Computed values

At the rev-vdW-DF2 level, Ta2W4Mo (R-3m) (under uniaxial strain of +1.6% in the [0001] direction) shows a DOS within ~0.2 eV of EF of 0.384 states/eV per atom, a strain energy Es of 3.470 meV per atom and a uniaxial stress σ (positive in tension) of 3.947 GPa.

According to DFT-HSE06, HfAuCu4 (F-43m) has a lowest optical phonon frequency at Γ (imaginary shown as negative) of 96.98 cm^-1.

According to DFT-r2SCAN, In2Se (Cmcm) has a crystal density of 6.372 g/cm^3, an average nearest-neighbor distance of 2.885 Å, a lattice constant a of 4.116 Å, a cell length b of 12.82 Å, a unit-cell parameter c of 6.095 Å and an avg. NN distance at the Se site (6 neighbors) of 2.945 Å. As measured, In2Se (phase not stated) has a density of 6.17 g/cm³.

According to DFT-PBEsol, CaPtAl (P-62m) has a DOS within ~0.2 eV of EF of 0.464 states/eV per atom, a G_VRH of 37.50 GPa, an aggregate Young's modulus Y (VRH) of 99.22 GPa, an elastic constant C11 of 131.1 GPa, an elastic constant C12 of 74.20 GPa and an elastic constant C13 of 69.59 GPa.